Computed values

We ran ωB97M-V//ωB97X-D3(BJ) on gaseous GeCl2(NCMe) (name: (acetonitrile)dichlorogermanium) and found that its Ge(4p) character of the attached electron's orbital after anion fragmentation is 85 %, its Cl(3p) character of the attached electron's orbital after anion fragmentation is 12 % and its root-mean-square (RMS) radius of the attached electron's orbital in the fragmented anion is 1.9 Å. We ran ωB97M-V//ωB97X-D3(BJ) on gaseous GeCl2(NMe3) (name: dichloro(trimethylamine)germanium) and found that its Ge(4p) character of the attached electron's orbital after anion fragmentation is 85 %, its Cl(3p) character of the attached electron's orbital after anion fragmentation is 12 % and its root-mean-square (RMS) radius of the attached electron's orbital in the fragmented anion is 1.9 Å. We ran ωB97M-V//ωB97X-D3(BJ) on gaseous GeH2(NHMe2) (name: (dimethylamine)dihydridogermanium) and found that its Ge(4p) character of the attached electron's orbital after anion fragmentation is 99 % and its root-mean-square (RMS) radius of the attached electron's orbital in the fragmented anion is 2.0 Å.